formula	space group	theory	result
CsTe₂Se	P1̄	r2SCAN+rVV10	number of 4p electrons per selenium atom in filled states 4.5; mean energy of the filled selenium 4p states measured from the valence band edge -2.63 eV
ordered W₀.₅Mo₀.₅S₂	Cmm2	r2SCAN+rVV10	number of 5d electrons per tungsten atom in filled states 4.9; number of 4d electrons per molybdenum atom in filled states 5.2; mean energy of the filled molybdenum 4d states measured from the valence band edge -3.67 eV; number of 3p electrons per sulfur atom in filled states 4.3; mean energy of the filled sulfur 3p states measured from the valence band edge -4.04 eV
SrLaAlO4	I4mm	r2SCAN	number of 5d electrons per lanthanum atom in filled states 1.2; mean energy of the filled lanthanum 5d states measured from the valence band edge -2.17 eV; number of 4f electrons per lanthanum atom in filled states 0.2; mean energy of the filled lanthanum 4f states measured from the valence band edge -1.38 eV; number of 3p electrons per aluminum atom in filled states 0.6; mean energy of the filled aluminum 3p states measured from the valence band edge -3.46 eV
In₂Pd₂Rh₄C	P4/mmm	r2SCAN	number of 5p electrons per indium atom in filled states 1.9; normalized first moment of the occupied In 5p projected density of states about E_F -3.62 eV; number of 2p electrons per carbon atom in filled states 3.0; normalized first moment of the occupied C 2p projected density of states about E_F -6.10 eV